First-principles data

Compound	Symmetry	Functional	Result
Li₅MoO₅	C2/m, #12	r²SCAN+U	electron effective mass m_n* (density of states) 3.8 m₀; effective density of states in the conduction band at room temperature 1.8e+20 cm⁻³; energy separation to the next conduction band of the same spin 0.44 eV; hole effective mass m_h* 10 m₀; density-of-states mass m_d* for holes 15 m₀; effective valence band density of states (300 K) 1.5e+21 cm⁻³
AuBi₂O₆Pd	P2₁/c, #14	r²SCAN shifted to the HSE06 gap	calculated optical absorption onset relative to E_g 0.07 eV; photon energy hν at the 10 per micron onset of direct absorption 1.65 eV; direct absorption coefficient at 589 nm 20 per μm; theoretical maximum power conversion efficiency of a 0.5 μm thick solar cell from direct absorption 31.1 %
Co2NpBr8	C2/m	r²SCAN+U+rVV10	electron effective mass m_n* (density of states) 9.6 m₀; effective density of states in the conduction band at room temperature 7.4e+20 cm⁻³; energy separation to the next conduction band of the same spin 0.00 eV; energy offset to the CBM of the other spin channel 0.62 eV; hole effective mass m_h* 2.4 m₀; density-of-states mass m_d* for holes 3.7 m₀
V3Te4Se2	P3m1	HSE06 hybrid DFT	calculated bandgap 0.00 eV